When TlGaSeTe in P$\bar{3}$m1 is calculated with optB86b-vdW, the electronic DOS in a window of about ±0.2 eV centered on the Fermi energy is 0.140 states/eV per atom.

We ran DFT (PBE) on Ni$_{4}$SiGe$_{3}$ in Pm and found that its electronic DOS in a window of about ±0.2 eV centered on the Fermi energy is 0.269 states/eV per atom.

When vacancy-ordered double perovskite Rb$_{2}$WCl$_{6}$ (biaxially strained by -3% in the (111) plane, cell otherwise fixed) is calculated with revPBE, the electronic DOS in a window of about ±0.2 eV centered on the Fermi energy is 1.382 states/eV per atom.

We ran MS2 on Pb$_{3}$Si$_{5}$ in C222 and found that its electronic DOS in a window of about ±0.2 eV centered on the Fermi energy is 0.447 states/eV per atom.

When tungsten phosphide (WP) in P$\bar{6}$m2 is calculated with DFT-LDA, the electronic DOS in a window of about ±0.2 eV centered on the Fermi energy is 0.372 states/eV per atom, the mean Fermi speed is 6.949 10⁵ m/s, the G$_{Hill}$ is 155.8 GPa, the VRH-averaged elastic modulus E is 391.0 GPa, the elastic constant C$_{11}$ is 404.2 GPa and the elastic constant C$_{12}$ is 149.3 GPa.

When Zr$_{2}$W$_{2}$C$_{3}$ in R3m ((0001) in-plane biaxial strain of +1%) is calculated with DFT-LDA, the electronic DOS in a window of about ±0.2 eV centered on the Fermi energy is 0.471 states/eV per atom.

When CrNb$_{2}$CN$_{2}$ in Immm ((001) in-plane biaxial strain of +3.6%) is calculated with AM05, the electronic DOS in a window of about ±0.2 eV centered on the Fermi energy is 0.550 states/eV per atom, the spin polarization near the Fermi level is 16.12 % and the maximum site-projected spin moment is 2.124 μ_B.

We ran DFT-LDA on Au$_{3}$Ag$_{3}$Sn$_{2}$ in Pmm2 and found that its electronic DOS in a window of about ±0.2 eV centered on the Fermi energy is 0.268 states/eV per atom.